{"formula": "Ca2Rh3Zn", "sg": "R-3m", "xc": "SevenNet-0 (machine-learned potential)", "volume [Å³/atom]": 18}
{"formula": "PtAgF6", "sg": "R-3", "xc": "r2SCAN", "formation energy [eV/atom]": -1.4}